DFT results

We ran DFT-HSE06 on ordered Sr₀.₉₃₇₅Ca₀.₀₆₂₅SnO₃ [I-42m] and found that its formation energy is -2.27 eV per atom.
When NbCaB₄ [P6/mmm] is calculated with DFT-r2SCAN, the formation energy is -0.60 eV per atom.
When N-melilite (Y₂Si₃O₃N₄) is calculated with DFT-PBEsol, the formation energy is -2.19 eV per atom.
We ran DFT-r2SCAN on YPdGa5 [P4/mmm] and found that its formation energy is -0.53 eV per atom.